{"compound": "ordered AgGe₀.₅Si₀.₅S₂", "space_group": "#31", "method": "r2SCAN meta-GGA", "maximum longitudinal piezoelectric stress coefficient [C/m2]": 0.58, "longitudinal piezoelectric d constant maximised over direction [pC/N]": 15.6, "highest shear-mode piezoelectric charge coefficient [pC/N]": 38.2, "hydrostatic piezoelectric strain coefficient (magnitude) [pC/N]": 0.7, "maximum g_33 over all directions [mV m/N]": 143, "maximum k_t² [%]": 1.5}
{"compound": "Al₂BiS₄", "space_group": "#126", "system": "at 300 kelvin", "method": "r2SCAN meta-GGA", "lattice thermal conductivity [W/(m K)]": 5.4, "isotopically pure κ_ph [W/(m K)]": 5.5, "lattice thermal conductivity at a grain size of 100 nm [W/(m K)]": 3.1, "lattice contribution to the thermal diffusivity [mm²/s]": 3.7, "volumetric heat capacity at constant volume [MJ/(m³ K)]": 1.45, "C_v-weighted anharmonic phonon linewidth as % of frequency": 1.5}
{"compound": "pyrite-type O₂Pb", "system": "free holes", "method": "r2SCAN with spin–orbit coupling", "remark": "The undoped crystal's own electrons and holes change the coefficient by 10 μV/K or more up to 10²¹ per cm³ at 300 K, up to 10²¹ at 600 K and up to 10²¹ at 900 K, and the second set's often at heavier doping and lower temperature too. Those values, of which some even have their sign reversed, hang on the overlap, and on giving electrons and holes the same relaxation time. r2SCAN can close a real gap. HSE06 gives these bands no gap", "thermoelectric power at 300 K and a carrier density of 1e+18 cm⁻³ [uV/K]": 13, "thermoelectric power at 300 K and a carrier density of 1e+19 cm⁻³ [uV/K]": 21, "thermoelectric power at 300 K and a carrier density of 1e+20 cm⁻³ [uV/K]": 87, "thermoelectric power at 300 K and a carrier density of 1e+21 cm⁻³ [uV/K]": 164}
{"compound": "ordered inverse spinel O₄SnZn₂", "space_group": "#91", "method": "r2SCAN meta-GGA", "electronic band gap at 300 K from the r2SCAN meta-GGA [eV]": 1.49}
{"compound": "ZrMo2O8", "space_group": "C2/m", "method": "r2SCAN+rVV10", "remark": "without LO-TO splitting", "highest-frequency Γ mode without LO–TO splitting [1/cm]": 992}
{"compound": "KSmTe₂", "space_group": "#166", "method": "r2SCAN with spin–orbit coupling", "S (undoped, τ ∝ 1/DOS, 600 K) [uV/K]": 673, "S (undoped, τ ∝ 1/DOS, 900 K) [uV/K]": 385}
{"compound": "Zn(OH)F", "space_group": "Pnma", "system": "holes", "method": "HSE06 with spin–orbit coupling", "thermoelectric power at 600 K and a carrier density of 1e+18 cm⁻³ [uV/K]": 728, "thermoelectric power at 600 K and a carrier density of 1e+19 cm⁻³ [uV/K]": 530, "thermoelectric power at 600 K and a carrier density of 1e+20 cm⁻³ [uV/K]": 333, "thermoelectric power at 600 K and a carrier density of 1e+21 cm⁻³ [uV/K]": 146}
{"compound": "AlN₂Ti", "space_group": "#123", "system": "2p core orbital of aluminum, reference: aluminium, in space group 225", "method": "r2SCAN meta-GGA", "binding energy E_B (E_F = 0) [eV]": 75.56, "XPS binding energy shift [eV]": 2.86, "initial-state CLS [eV]": 1.86, "core-level shift due to final-state effects [eV]": 1.00}
{"compound": "Heusler alloy GeRu₂Ti", "system": "at 600 kelvin", "method": "r2SCAN meta-GGA", "heat-carrier mean free path (median) [nm]": 14, "median v_g of heat-carrying phonons [km s⁻¹]": 2.7, "median lifetime of heat-carrying phonons [ps]": 5.4}
{"compound": "Mg₃O₄Zn", "space_group": "#47", "method": "r2SCAN meta-GGA", "optical permittivity ε_opt": 3.38, "ε_ion": 8.97, "refraction index": 1.84, "birefringence magnitude": 0.022, "normal-incidence reflectivity from ε_∞": 0.087, "electronic polarizability volume [Å³ per formula unit]": 7.94}
{"compound": "NiSi₆₄", "space_group": "#215", "system": "negative charge carriers (e⁻)", "method": "HSE06 with spin–orbit coupling", "maximum PF/τ at 300 K with a Seebeck coefficient of at least 100 μV/K in magnitude [×10¹⁰ W/(m K² s)]": 7.8, "maximum PF/τ at 600 K with a Seebeck coefficient of at least 100 μV/K in magnitude [×10¹⁰ W/(m K² s)]": 26}
{"compound": "O₁₂Y₄Zr₃", "space_group": "#1", "method": "r2SCAN meta-GGA", "maximum phonon wavenumber [1/cm]": 721, "zone-center wavenumber ν_LO of the highest longitudinal mode [1/cm]": 717, "mean vibrational frequency [1/cm]": 342, "first-moment Debye temperature [K]": 656, "largest frequency gap in the phonon band structure [1/cm]": 18, "ZPE [meV per atom]": 63.6}
{"compound": "ordered W₀.₅Mo₀.₅S₂", "space_group": "#38", "method": "r2SCAN and r2SCAN+rVV10", "highest polar LO phonon frequency [1/cm]": 459}
{"compound": "O₁₂YZr₅", "space_group": "#1", "method": "r2SCAN meta-GGA", "root-mean-square displacement of Y along one axis at 0 K [angstrom]": 0.035, "root-mean-square displacement of Zr along one axis at 0 K [angstrom]": 0.033, "root-mean-square displacement of O along one axis at 0 K [angstrom]": 0.055}
{"compound": "Ga2GeS", "space_group": "I-42d", "method": "HSE06 with spin–orbit coupling", "intrinsic σ/τ along the a axis at 900 K [×10¹⁸ per Ω m s]": 0.00058, "intrinsic c-axis conductivity normalised by the relaxation time τ at 900 K [×10¹⁸ per Ω m s]": 0.00062}
{"compound": "BaMoOF4", "space_group": "Pbcm", "method": "HSE06 hybrid DFT", "optical permittivity ε_opt": 3.81, "refraction index": 1.95, "birefringence magnitude": 0.824, "normal-incidence reflectivity from ε_∞": 0.104, "electronic polarizability volume [Å³ per formula unit]": 12.0}